First-principles data

| formula | symmetry | system | theory | remark | result |
|---|---|---|---|---|---|
| Cu$_2$O(100) with 5.6 bridging OH per 100 Å² (model for the native oxide on copper) | - | trimethoxy(propyl)silane adsorbed, simulation cell cross-section 1.43 nm² | transition-state theory on HSE06-D3(BJ)//r2SCAN+rVV10 | not checked against measurements | Arrhenius parameter E$_a$ of molecular desorption at 250 °C 1.09 eV; log10 of the first-order rate constant for molecular desorption in s⁻¹ at 150 °C 6.4; log10 of the first-order rate constant for molecular desorption in s⁻¹ at 250 °C 8.9; log10 of the first-order rate constant for molecular desorption in s⁻¹ at 350 °C 10.6; log10 of the first-order rate constant for molecular desorption in s⁻¹ at 450 °C 11.7 |
| clean MgO(100) surface | - | Zr atom (bonded to 4 N, and to O of the surface) of intact adsorbed Zr(NEtMe)4, coverage 0.71 × 10¹⁴ cm⁻² | HSE06 ΔSCF on r2SCAN+rVV10 geometries | not checked against measurements; less sure for a transition metal in a compound | core-level Zr 3d5/2 binding-energy shift (relative to Zr bonded to 4 N in gaseous Zr(NEtMe)4) 0.02 eV |
| silicon | - | $\mathrm{Ge_{Si}}$–$\mathrm{Cr_{i}}$, charge +1, spin 5/2, about C2v symmetry, nucleus: Si with 4 Si at 2.35 to 2.36 Å, 4.53 Å from the atom with the most spin, mean of 4 alike | PBEsol on HSE06 geometries | the isotropic part lacks core polarization | Fermi-contact hyperfine coupling a for silicon-29 -3.34 MHz; anisotropic part b of the silicon-29 hyperfine interaction (where A∥ = a + 2b) -0.18 MHz |
| amorphous InGaZnO$_4$ with a surface OH concentration of 6.9 × 10¹⁴ cm⁻² | - | etch step *In + *OH + HF(g) → *In-F + H2O(g) (HF turning OH into H2O, with its F going to In), 1.16 nm^2 surface supercell | RPBE//r2SCAN+rVV10 | not checked against measurements; one patch of a glass that a learned potential made; the surface is metastable, as it has a lower form | adsorption energy before reaction (negative if bound) -0.67 eV; reaction energy at infinite separation of both reactants and products -0.63 eV; ΔE$_{rxn}$ (separated reactants → adsorbed products, before desorption) -0.98 eV; desorption energy of the product molecule 0.34 eV |
| the gas-phase dissociative electron attachment e⁻ + TiCl4(NCMe) → TiCl3(NCMe) + Cl⁻ | - | NCMe: acetonitrile | r2SCAN-D4//ωB97X-D3(BJ) | not checked against measurements | thermochemical reaction threshold ΔE(0 K) -0.11 eV |
| gas-phase dissociation GaMe(CF3) → GaMe + CF3 | - | - | ωB97M-V//ωB97X-D3(BJ) | not checked against measurements | D_0 1.44 eV |
| amorphous SiO2 with 4.1 OH per nm² | - | reaction APTES → SiC9H23NO3(H)* (in which the surface's O-H bond parts, with what it took from the surface in brackets; APTES = (3-aminopropyl)triethoxysilane), 1.45 nm² cell, gas at 10 Pa | transition-state theory on r2SCAN+rVV10 | this method missed its lab check on sticking probabilities; no saddle was found; one patch of a glass that a learned potential made; the slab has a lower form | log₁₀ of the forward reaction rate per surface site (s⁻¹) at 250 °C, back reaction ignored 4.2 |
| clean NiAl(110) surface | - | C atom (bonded to 2 H, and to 2 Ni and Al of the surface) of intact adsorbed CH2, coverage 1.08 × 10¹⁴ cm⁻² | r2SCAN ΔSCF on r2SCAN+rVV10 geometries | its lab check passed, but had no case like this | C 1s core-level binding energy relative to E$_F$ (calibrated against one experimental peak) 283.00 eV |
| non-crystalline Si$_3$N$_4$ with 4.3 surface NH$_2$ and 4.3 surface NH per square nanometer | - | reaction PH3 → PH2* + H* (with the H going to the surface's N, opening one of the surface's Si-N bonds), simulation cell cross-section 1.16 nm² | ωB97M-V//r2SCAN+rVV10 | not checked against measurements; its edge-sharing tetrahedra may be unusually reactive; one patch of a glass that a learned potential made; the slab has a lower form | ΔE$_{rxn}$ (separated reactants → adsorbed products, surface annealed) 0.05 eV |
| a regular As-As bond with added 2 H near the interface of Al2O3 on As-terminated In0.5Ga0.5As(001) | - | 1.2 Å into the In0.5Ga0.5As from interface 1, the upper As-terminated (001) face of In0.5Ga0.5As against Al2O3 | HSE06 | one site in one model | M$_{tot}$ (spin) for charge state +2 0.00 μB |
| adsorbed Pd cluster of size n = 5 on Co(0001) | - | unreacted with the surface | RPBE | the same calculation in r2SCAN+rVV10 missed its lab check; a larger cell may hold a lower, longer shape | energy of the heaped or upright form less the flat-lying form 0.88 eV |
| LuAl$_2$ | Fd-3m, no. 227 | $\mathrm{V_{Lu}}$ center | r2SCAN + defect scattering theory | not checked against measurements | residual resistivity increase per at.% of defects, dilute limit 29.2 μΩ cm per at.% |
| AlMe2F adsorbed on hydroxylated α-Al2O3(0001), with 15.3 bridging OH per nm² | - | 0.73 intact molecules per nm² | r2SCAN+rVV10 | - | surface deformation energy 0.50 eV; adsorbate contribution to the deformation energy 0.69 eV; interaction energy (E$_{int}$) of the distorted fragments, adsorbate and surface -3.25 eV; nonlocal dispersion contribution to the adsorption energy -0.33 eV |
| hydroxylated wz-ZnO(0001) (5.6 μ-OH nm⁻²) | - | Al atom (in C2H6Al; bonded to 2 C, and to 2 O of the surface) of reacted AlMe2Cl (split into C2H6Al (on O) and Cl (on Zn)), coverage 0.92 × 10¹⁴ cm⁻² | r2SCAN on r2SCAN+rVV10 geometries | the slab has an unscreened polarization field; other products may be lower | Bader charge on Al in the ground state 2.38 e; Al Bader charge (core-hole state, incl. hole charge) 2.62 e; extra electrons in the adsorbate's Bader volumes with the core hole relative to the ground state (overestimate of charge transfer) 0.28 |
| bare Rh(111) | - | surface Rh atom (bonded to H and 9 Rh, and to C of the adsorbate; level with the adsorbate-free surface's top heavy atom) beside intact adsorbed MgCp2, coverage 1.01 per nm² | r2SCAN+rVV10 | partly dissociated, with a bond stretched by over 18%; at best metastable, as a reacted form is lower | d(Rh–H) 1.93 angstrom; shortest Rh–Rh bond length 2.64 angstrom; longest Rh–Rh bond length 2.75 angstrom; Rh–C(ads) bond length 2.21 angstrom |
| non-polar orthorhombic (Pbcn) HfO2 with Al on 12.5% of the cation sites and compensating vacancies on 3.12% of the O sites, with the dopants filling adjacent cation planes in turn, normal to the polar phase's a axis | - | Hf$_{28}$Al$_4$O$_{62}$ cell at its equilibrium lattice parameters | r2SCAN | not checked against measurements | ΔE relative to the polar Pca2_1 phase -6.9 meV per formula unit |
| gas-phase reaction Si(OCH3)3(CH2CH2CH3) + SiH(NH2)3 → SiH(OCH3)2(CH2CH2CH3) + Si(NH2)3(OCH3) | - | second reactant: a molecular model of a hydride on nitride; surface modeled: silicon nitride | ωB97X-D3(BJ) | - | reaction entropy change ΔS at 298 K and a pressure of 1 bar 11.8 J/(mol K); ZPE contribution to the enthalpy of reaction -0.6 kJ mol⁻¹ |
| CN overlayer on W(110) | - | cell cross-section 1.14 nm^2 | rev-vdW-DF2 | - | coverage-dependent average formation energy per adsorbate, θ = 0.9 nm⁻², relative to CH$_4$, NH$_3$ and H$_2$ in the gas phase 0.27 eV; coverage-dependent average formation energy per adsorbate, θ = 1.8 nm⁻², relative to CH$_4$, NH$_3$ and H$_2$ in the gas phase 0.21 eV; coverage-dependent average formation energy per adsorbate, θ = 2.6 nm⁻², relative to CH$_4$, NH$_3$ and H$_2$ in the gas phase 0.25 eV; coverage-dependent average formation energy per adsorbate, θ = 3.5 nm⁻², relative to CH$_4$, NH$_3$ and H$_2$ in the gas phase 0.27 eV; coverage-dependent average formation energy per adsorbate, θ = 4.4 nm⁻², relative to CH$_4$, NH$_3$ and H$_2$ in the gas phase 0.41 eV; coverage-dependent average formation energy per adsorbate, θ = 5.3 nm⁻², relative to CH$_4$, NH$_3$ and H$_2$ in the gas phase 0.50 eV |
| Σ5 (210)[001] symmetric tilt grain boundary in fcc Cu | - | pulled along its normal at 0 K with the lateral lattice held, 30-site bicrystal 3.6 Å across at its narrowest with boundaries 12 Å apart, 450 eV cutoff, strain counted from the clean bicrystal's length | r2SCAN | not fully relaxed | distance from the center of the largest void to the nearest nucleus at 18% strain 2.9 angstrom; largest lateral slip between neighbouring atoms (at 18% strain) 0.7 Å |
| bare NiSi(010), in the setting Pnma, whose b is the shortest axis | - | surface Si atom (bonded to 4 Ni and Si, and to Cl of the adsorbate; 0.1 Å above the adsorbate-free surface's top heavy atom; one of 2 alike) beside reacted SnCl4 (split into Cl2Sn (on Ni and Si) and 2 × Cl (on Si)), coverage 0.89 per nm² | r2SCAN ΔSCF on r2SCAN+rVV10 geometries | its lab check passed, but had no case like this; the thin slab distorts; the surface is metastable, as it has a lower form; other products may be lower | Si 2p3/2 core-level binding energy relative to E$_F$ (calibrated against one experimental peak) 99.84 eV; Si 2p3/2 CLS relative to the substrate component 0.27 eV; initial-state Si 2p3/2 chemical shift referenced to the substrate signal 0.18 eV; ΔBE_final(Si 2p3/2) vs. substrate peak 0.09 eV |
| Al | Fm-3m | (311) surface, 15.6 Å slab, relaxed in the 1×1 cell, cut between atomic planes 1.20 Å apart, for the Al atom 2.38 Å below the outermost atom | r2SCAN | - | atomic displacement along the outward surface normal from the bulk-truncated position -0.06 angstrom; magnitude of the lateral shift from the unrelaxed bulk position 0.01 angstrom; net Bader charge -0.05 e; nearest-neighbor Al-Al distance 2.78 angstrom |
| Ga-Zn-O in the amorphous phase (Ga:Zn at. ratio 5:1) | - | Ga atom (bonded to 5 O; to 4 O without the defect; 2.41 Å from the defect) at interstitial H (charge -1; as a hydroxyl; nearest metals Ga at 2.3 Å, Ga at 2.4 Å, Ga at 2.4 Å, Ga at 2.9 Å and Ga at 3.0 Å) | r2SCAN | such values missed their lab check; a learned potential made the glass; metals trap two of the electrons, and in HSE06 such forms are almost never as stable as charge +1 | ⁷¹Ga quadrupolar coupling constant C_Q 9.2 MHz; EFG tensor asymmetry 0.75 |
| an isolated pair of neutral Sn and Bi atoms | - | lowest electronic state found, classical scattering by the repulsive part of the potential, Sn striking Bi at rest, by laboratory energy | scalar-relativistic r2SCAN | not checked against measurements | S$_n$(E = 157 eV) 434 eV Å²; S$_n$(E = 470 eV) 864 eV Å²; S$_n$(E = 1568 eV) 1690 eV Å²; S$_n$(E = 4704 eV) 2820 eV Å² |
| organosilicate glass (SiCOH) with CH3/Si = 2/3 (Si$_{27}$C$_{18}$O$_{45}$H$_{54}$ model) | - | reaction Si-O + HF → Si-F + H-O of one molecule with one Si-O bond, representative scissile bond of 1.61 Å, attacked Si center 4-fold coordinated by O, departing O 2-fold by Si with a bond angle of 145° | PBE0-D3(BJ) on r2SCAN+rVV10 geometries | the same calculation in r2SCAN+rVV10 missed its lab check on reaction energies; the glass is a bond-switching model | ΔE$_r$ with respect to the isolated gas molecule and the empty glass host (exothermic if < 0) -0.28 eV |